Simulation summary

Compound  Symmetry  Case  Functional  Remark  Result
hexagonal gallium nitride  -  B–Li complex (B_Ga–Li_Ga), charge -1, spin 1/2, about C1 symmetry, nucleus: Ga with 4 N at 1.94 to 2.00 Å, 3.27 Å from the atom with the most spin  r2SCAN on HSE06 geometries  the sign means little, as η is near 1  CQ(⁶⁹Ga) 6.65 MHz
SiO2(101) surface (α-cristobalite) bearing 4.9 OH/nm² as single silanols  -  reaction O-Mn(C5H5)* + H2O → O-Mn(OH)* + CpH (co-reactant's ligand exchange; following O-H* + MnCp2 → O-Mn(C5H5)* + CpH; the grafted Mn is bonded to one O and one OH of the surface), A = 1.63 nm² per surface cell  ωB97M-V//r2SCAN+rVV10  not checked against measurements; the reference surface isn't in its lowest form; the reference surface relaxed to a lower form  pre-reaction adsorption energy, negative when bound -0.75 eV; net reaction energy including product desorption, from separated reactants to separated products 0.20 eV; reaction energy ΔE, separated reactants → adsorbed products (before desorption) -0.52 eV; energy of desorption of the gaseous product 0.72 eV
the reaction AlH2(EtCp)* → AlH(EtCp)* + H* on Al/Co-terminated CoAl(110)  -  -  harmonic transition-state theory on optB88-vdW//rev-vdW-DF2  the same calculation in rev-vdW-DF2 missed its lab check on barriers; an adsorbate's ring lies on the surface, and has nearly left its metal  log₁₀ of the forward rate constant kf (s⁻¹) at 200 °C 12.7; log₁₀ of the forward rate constant kf (s⁻¹) at 300 °C 12.8; log₁₀ of the forward rate constant kf (s⁻¹) at 400 °C 12.8; 300 °C reverse rate constant per site at unit coverages, log10(k/s⁻¹) 13.0
amorphous Ga-Zn-O with Ga:Zn = 5:1  -  O atom (bonded to 3 Ga; 2.72 Å from the defect) at interstitial H (charge -1; as a hydroxyl; nearest metals Ga at 2.4 Å, Ga at 2.5 Å, Ga at 2.5 Å, Ga at 2.7 Å and Ga at 2.9 Å)  r2SCAN  such values missed their lab check; a learned potential made the glass; metals trap two of the electrons; includes a lasting rearrangement of the glass  ¹⁷O quadrupolar coupling constant C_Q 5.58 MHz; asymmetry parameter η of the electric field gradient tensor 0.15
CH3CH(ads) → CH2CH(ads) + H(ads) on Al-terminated NiAl(100)  -  -  harmonic transition-state theory on r2SCAN+rVV10//rev-vdW-DF2  the same calculation in rev-vdW-DF2 missed its lab check on barriers  log₁₀ of the forward rate constant kf (s⁻¹) at 200 °C 3.9; log₁₀ of the forward rate constant kf (s⁻¹) at 300 °C 5.5; log₁₀ of the forward rate constant kf (s⁻¹) at 400 °C 6.6; 300 °C reverse rate constant per site at unit coverages, log10(k/s⁻¹) 2.3
SiH3SiH2SiH2_ad → SiH3SiH2_ad + SiH2_ad on NiSi(010) (Ni/Si-term., b < a < c)  -  -  harmonic transition-state theory on rev-vdW-DF2  this method missed its lab check on barriers; an adsorbate has partly split; the barrier may be far too high, as the path may not begin at the reactant's lowest pose  log₁₀ of the forward rate constant kf (s⁻¹) at 200 °C 6.0; log₁₀ of the forward rate constant kf (s⁻¹) at 300 °C 7.3; log₁₀ of the forward rate constant kf (s⁻¹) at 400 °C 8.1
InGaZnO4  P2/m  N on O's site next to W on In's site, Ga and Zn ordered in rows, charge +1, spin 1/2, on the In site with 6 O at a mean 2.19 Å and the O site with 1 Ga and 3 In at a mean 2.15 Å, about Cs symmetry, nucleus: W with 1 N at 1.80 Å and 5 O at 2.02 to 2.33 Å, part of the defect and with the most spin  HSE06  transition-metal guests' couplings missed their lab check; sensitive to the k-mesh; rough, as it's sensitive to the k-mesh; the orbital term is left out, and may be large; the isotropic part lacks core polarization; in a test radical the isotropic part was over 25% off the all-electron value  dipolar hyperfine constant T(¹⁸³W) (A∥ = A_iso + 2T) -33.0 MHz
wurtzite AlN  P63mc  C on N's site next to Sc on Al's site, charge +3  r2SCAN  -  Bader atomic charge at a single Al site (distance to defect centre: 2.3 Å) 2.37 e; Bader atomic charge at a single N site (distance to defect centre: 2.4 Å) -1.85 e; Bader atomic charge at a single Al site (distance to defect centre: 2.5 Å) 2.38 e; Bader atomic charge at a single Al site (distance to defect centre: 2.7 Å) 2.33 e; Bader atomic charge at a single N site (distance to defect centre: 2.7 Å) -2.20 e; q_Bader(N) for one atom 2.9 Å from the defect center (lower of 2 distinct values at this distance) -2.39 e
reaction H2* + I* → HI* + H* on Al-terminated Al3Ta(110) precovered with 6.5 I per nm²  -  in-plane cell area 1.4 nm²  rev-vdW-DF2  not checked against measurements; the layer rearranges into a higher form than its reference, and a lower one may exist; an adsorbed state may be short-lived; the surface itself rearranges; the layer rearranges into a lower form than its reference; the layer has a lower arrangement that the search missed  reaction energy relative to isolated adsorbed species, without coadsorbate interactions 0.05 eV
SiO2 on the polar faces of GaN  -  O atom (bonded to 1 Si at 1.60 Å and 1 Ga at 1.80 Å with an angle of 119°; 5.8 Å from the defect's centre; 1.1 Å into the amorphous SiO2 from the interface at the Ga face (0001) of GaN) at an O vacancy with added H (charge +1; 0.9 Å into the amorphous SiO2 from the interface at the Ga face (0001) of GaN) in a stack  HSE06 ΔSCF  atoms' shifts narrowly missed their lab check; one small model of the interface  O 1s core-level shift with respect to the mean binding energy in the interior of a-SiO2 without the defect -1.17 eV
amorphous Si4O5N2  -  one Xe atom, at one cell's bottleneck, in a ring of 8 Si, 1 N and 7 O atoms, centred 1.84 Å from the nearest atom of the undisturbed glass, closest contact Xe to O 2.61 Å  transition-state theory on r2SCAN+rVV10  not checked against measurements; a learned potential made the glass; uncertain by an order of magnitude or more; a real film may be far more permeable  log10 of that cell's dilute-gas permeability in mol/(m s Pa) at 25 °C -99.4; log10 of that cell's dilute-gas permeability in mol/(m s Pa) at 200 °C -68.1; log10 of that cell's dilute-gas permeability in mol/(m s Pa) at 400 °C -52.3; log10 of that cell's dilute-gas permeability in mol/(m s Pa) at 900 °C -36.2
a shorted capacitor of tetragonal (P4mm) KNbO3 (001) between Ir(001) electrodes  -  16 cation planes thick, ending in NbO2 below and KO above, fcc Ir strained to fit the film, abrupt single-domain model, polarized toward the top interface  PBEsol on r2SCAN+rVV10 geometries  not checked against measurements; sensitive to the k-mesh; a band edge is near the Fermi level in r2SCAN+rVV10, so carriers may spill into the film  electric field across the film thickness (negative when opposing the polarisation) -0.8 MV/cm
magnesium aluminate spinel  Fd-3m  interstitial Pd (Pd_i)  DD-RSH-CAM  a lower state may be missing; this method missed its lab check on levels  E_ZPL (electron capture, initial charge +2) 4.92 eV; lattice relaxation energy for electron capture by the +2 charge state 1.56 eV; mean phonon energy ħω for electron capture at q = +2 82 meV; classical barrier for nonradiative electron capture in the +2 charge state 1.80 eV; Eem (radiative e⁻ capture, initial charge +2) 3.36 eV; free-to-bound emission linewidth at 300 K (electron capture in charge state +2) 0.88 eV
zirconium nitride  Fm-3m  vacancy-mediated Rh diffusion, replacing nitrogen, with a nitrogen-site vacancy as its partner  PBEsol on r2SCAN geometries  not checked against measurements  binding energy of the solute–vacancy pair (positive values mean binding) 0.03 eV
Si0.5Ge0.5(100) with OH on the Si atom and H on the Ge atom of every dimer, alternating sides along the row  -  band of the bend of GeH bonded to Ge and two Si (2 modes per cell) at the reacting site before the step O-H* + SiMe3(NMe2) → O-SiMe3* + HNMe2, in-plane cell area of 1.2 nm²  PBEsol  not checked against measurements; one random arrangement of the alloy; rough, from few k-points  infrared band strength per cell, summed over the two in-plane axes 820 km/mol
single interstitial Co atom in a-GeSe  -  net charge 0, mean of the cells  r2SCAN  not checked against measurements; a learned potential made the glass; an electronic state is unsure; a lower path may be missing; charge or spin leaves the guest in some cells  migration energy barrier to a distance of 10 Å, referenced to the lowest site 1.42 eV
F-43m ZnSe host with arsenic incorporated at 3.12% of the selenium lattice positions (6.9×10²⁰ cm⁻³)  -  periodic dopants in charge state q = 0, undoped lattice parameters from r2SCAN, w/o SOC  LAK on r2SCAN geometries  not checked against measurements  EV − EF 0.098 eV; E_CBM − EF 2.293 eV
gaseous In(NH2)(NHtBu)2  -  name: amidobis(tert-butylamido)indium  binary-encounter-Bethe (BEB) theory on Hartree-Fock orbitals with an ωB97M-V threshold  not checked against measurements  electron impact energy at maximum σ_ion 78 eV
AlAs (110) surface, otherwise clean  -  reaction AsH2C(CH3)3(g) + CH3* → AsHC(CH3)3* + CH4(g) (exchange with a surface group; the molecule's H atom bonds to the surface group's C atom, and the rest of the molecule stays on the surface) at a surface Al atom, As-H at a neighbouring site, 1.36 nm² periodic surface cell  r2SCAN+rVV10  not checked against measurements  activation barrier relative to the adsorbed state 1.11 eV; transition-state energy relative to the separated reactants -0.18 eV; reverse reaction barrier relative to the adsorbed product state 0.79 eV
hafnium silicate  I41/amd  La–H complex (La_Hf–H_i), q = +2, S = 1, approximate C1 symmetry  DD-PBE0 on HSE06 geometries  the defect's images may have set the spin's place  total hydrogen spin population 0.00 electrons; total hafnium spin population -0.04 electrons; total lanthanum spin population 0.01 electrons; total oxygen spin population 2.06 electrons; total silicon spin population -0.02 electrons
amorphous In-Ga-Zn oxide (In:Ga:Zn = 1:3:2)  -  O atom (bonded to 1 Ga and 3 Zn; 3.21 Å from the defect) at an O vacancy (charge +2; the missing O was bonded to 1 In, 1 Ga and 2 Zn; nearest metals Ga at 1.9 Å, Zn at 2.3 Å, Zn at 2.3 Å, In at 2.8 Å and Zn at 3.4 Å)  HSE06 on r2SCAN geometries  such values missed their lab check; a learned potential made the glass  ¹⁷O quadrupolar coupling constant C_Q 3.38 MHz
amorphous Ga2O3  -  O atom (bonded to 3 Ga; 3.36 Å from the defect) at interstitial H (charge -1; as a hydroxyl; nearest metals Ga at 2.5 Å, Ga at 2.5 Å, Ga at 2.7 Å, Ga at 3.2 Å and Ga at 3.2 Å)  HSE06 on r2SCAN geometries  such values missed their lab check; a learned potential made the glass; metals trap two of the electrons  ¹⁷O quadrupolar coupling constant C_Q 6.45 MHz
cubic indium phosphide  F-43m  N–vacancy complex (N_P–V_P), lowest-energy configuration for each charge state  HSE06  -  relaxation volume in charge state +1 with the Fermi level at the valence band maximum -31.9 Å³; defect relaxation volume in charge state +1 at EF = E_CBM -17.7 Å³; (dE_f/dε_∥)_min over orientations, (001) biaxial strain, tension positive, q = +1, EF = E_VBM 76 meV/%; largest (most positive) strain derivative of the formation energy among defect orientations, (001) biaxial tension, charge state +1, Fermi level at the valence band maximum 178 meV/%; dE_f/dε for uniaxial stress ∥ [110] (ε > 0 in tension, q = +1, EF = E_VBM, min. over orientations) 14 meV/%; max ∂E_form/∂ε for [110] uniaxial stress, tension positive, maximum taken over orientations, charge state q = +1, εF = VBM 130 meV/%
Al2SbAs  P-4m2  interstitial Au, an ordered alloy  r2SCAN+rVV10 with HSE06 band edges  a lower state may be missing; spin-orbit coupling matters here, and is left out; less sure for a partly filled d or f shell  (+1/-1) charge transition level above the VBM 1.02 eV; (+1/-1) charge transition level below the CBM 0.31 eV
zinc-blende boron phosphide  -  substitutional Rh impurity at the B site (Rh_B)  DD-RSH-CAM  -  shortest Rh–P bond length, q = +2 2.17 Å; rhodium displacement from the lattice site in the +2 charge state 0.10 Å; shortest Rh–P bond length, q = +1 2.17 Å; rhodium displacement from the lattice site in the +1 charge state 0.10 Å; shortest Rh–P bond length, q = 0 2.13 Å; rhodium displacement from the lattice site in the 0 charge state 0.32 Å
CuBr(110)  -  reaction Cu(hfac)* → Cu vacancy + Cu(hfac)(g) at a top Cu atom (originally bonded to 3 Br), 1.78 nm² cell  HSE06-D3(BJ)//r2SCAN+rVV10  not checked against measurements; a state may be metastable; the whole slab distorted, so it may not be the real surface  desorption energy of the etching product 2.12 eV
the aqueous cleavage of the Si-Si bond of SiH(OSiH3)2-SiH3 (a cluster model of silicon's native oxide) by NH2O⁻  -  3 further explicit waters, etchant at 1 mol/L, associative path  ωB97M-V/SMD//B3LYP-D4  this method missed its lab check  ΔE_elec of the product complex vs. separated reactants -195.2 kJ/mol
(0001) surface of β-Si3N4 covered by 6.0 NH2 and 6.0 NH per nm²  -  reaction N-Zr(NEtMe)3* + NH3 → N-Zr(NH2)(NEtMe)2* + HNEtMe (co-reactant's ligand exchange; following N-H* + Zr(NEtMe)4 → N-Zr(NEtMe)3* + HNEtMe; the grafted Zr is bonded to one NH and one NH2 of the surface), A = 1.50 nm² per surface cell  RPBE//r2SCAN+rVV10  r2SCAN+rVV10 missed its lab check on barriers  activation barrier relative to the adsorbed state 0.83 eV; transition-state energy relative to the separated reactants 0.48 eV; reverse reaction barrier relative to the adsorbed product state 0.25 eV
adsorbate-free rutile-type GeO2(110)  -  ordered monolayer of the carboxylic acid C9H18O2 (R-COOH → RCOO* + H*, R = octyl, H* on a surface anion), Γ = 2.8 molecules nm⁻², 1/cell  r2SCAN+rVV10 on rev-vdW-DF2 geometries  not checked against measurements; sensitive to the slab's thickness  per-molecule reaction energy ΔEr (from the uncoated surface and gaseous reactant, ΔEr < 0 favorable) -2.91 eV
hydroxylated rutile SnO2 (110) surface with terminal and bridging OH densities of 4.7 and 4.7 nm⁻² respectively  -  reaction O-GaCl2* + H2O → O-GaCl(OH)* + HCl (co-reactant's ligand exchange; following O-H* + GaCl3 → O-GaCl2* + HCl; the grafted Ga is bonded to one O and one OH of the surface), A = 1.29 nm² per surface cell  r2SCAN+rVV10  sensitive to the slab's thickness  QTAIM (Bader) charge of the reacting Ga atom at the transition state 1.89 e; QTAIM (Bader) charge of the reacting Cl atom at the transition state -0.66 e; QTAIM (Bader) charge of the reacting O atom at the transition state -1.23 e; QTAIM (Bader) charge of the reacting H atom at the transition state 0.54 e
the reaction Al(N(CH3)2)* + H* → Al* + HN(CH3)2* on Al-terminated D023-ZrAl3(110)  -  -  harmonic transition-state theory on optB88-vdW//rev-vdW-DF2  the same calculation in rev-vdW-DF2 missed its lab check on barriers; the saddle is only one stage's, and another may be higher; DFT didn't follow the whole path  common logarithm of the rate constant of the forward reaction in s⁻¹ per site, at 200 °C and unit coverages -3.4; common logarithm of the rate constant of the forward reaction in s⁻¹ per site, at 300 °C and unit coverages -0.2; common logarithm of the rate constant of the forward reaction in s⁻¹ per site, at 400 °C and unit coverages 2.0; 300 °C reverse rate constant per site at unit coverages, log10(k/s⁻¹) 1.3
amorphous SiO2 between TaN(001) electrodes with 4.0 more O per nm²  -  Si atom (bonded to 3 O at 1.63 to 1.65 Å and 1 Si at 2.41 Å; 1.5 Å from the defect's centre; 3.0 Å into the amorphous SiO2 from the electrode's outer plane) at an O vacancy (3.9 Å into the amorphous SiO2 from the electrode's outer plane) in a stack  LAK ΔSCF on r2SCAN geometries  atoms' shifts narrowly missed their lab check; one small model of the interface; the oxide's binding energies are probably too high  Si 2p BE (vs. EF, calibrated to one measured line) 102.70 eV